Calculated properties

With ωB97X-D3(BJ), we obtain for the activated complex of the gas-phase oxygen transfer Ir(CH2CHCH2)(CO)2 + N2O → IrO(CH2CHCH2)(CO)2 + N2 (step 2 of 2 on the singlet surface) an interatomic distance R(N-O) for the bond cleaved during the reaction of 1.63 Å, a nitrogen-oxygen bond order from Mayer analysis for the bond that the reaction breaks of 0.55, an Ir-O bond distance (bond that forms during the reaction) of 2.26 Å and an iridium-oxygen bond order from Mayer analysis for the bond that the reaction forms of 0.50.
With ωB97X-D3(BJ), we obtain for the product complex of the gas-phase oxygen transfer Rh(EtCp) + N2O → RhO(EtCp) + N2 (triplet electronic state) an interatomic distance R(N-O) for the bond cleaved during the reaction of 3.64 Å, a nitrogen-oxygen bond order from Mayer analysis for the bond that the reaction breaks of 0.00, a Rh-O bond distance (bond that forms during the reaction) of 1.80 Å and a rhodium-oxygen bond order from Mayer analysis for the bond that the reaction forms of 1.29.